Simulation summary

- CoTi2S4 (C2/m, monoclinic): HSE06 hybrid DFT mean electron effective mass 0.78 m_e
- La2SF4 (P42/mnm): r2SCAN meta-GGA mean electron effective mass 2.80 m_e
- Ca3MnI8 (R-3m, rhombohedral): r2SCAN+U+rVV10 mean electron effective mass 0.64 m_e
- Yb6NpO12 (R-3, rhombohedral): r2SCAN meta-GGA mean electron effective mass 23.00 m_e
- NaBePO4 (I-4, tetragonal): r2SCAN meta-GGA mean electron effective mass 0.55 m_e
- Sr2FeGe2O7 (P21212): r2SCAN+U mean electron effective mass 0.45 m_e
- KBiZn4O7 (P63mc, hexagonal): r2SCAN meta-GGA mean electron effective mass 0.12 m_e
- LiSr3BiO6 (C2/c, monoclinic): r2SCAN meta-GGA mean electron effective mass 0.54 m_e
- (NH4)2C8O4F4 (C2/m, monoclinic): r2SCAN+rVV10 mean electron effective mass 4.50 m_e
- Cs(C2HO4)(C2H2O4)·2H2O (P-1, triclinic): r2SCAN+rVV10 mean electron effective mass 5.60 m_e
- Tl2ZnSnF6 (R-3): r2SCAN meta-GGA mean electron effective mass 0.78 m_e
- C9H9ClN2O2 (P-1, triclinic): r2SCAN+rVV10 mean electron effective mass 3.40 m_e